Computed values

Mo1 Re1 Se4 in Cm, No. 8 / rev-vdW-DF2 / d_min(Re–first shell) 2.501 Å / longest Re–X distance (X = first-shell neighbor) 2.546 Å
Mo3 Re1 S6 Se2 in Cm, No. 8 / PBE+D3(BJ) / d_min(Re–first shell) 2.369 Å / longest Re–X distance (X = first-shell neighbor) 2.542 Å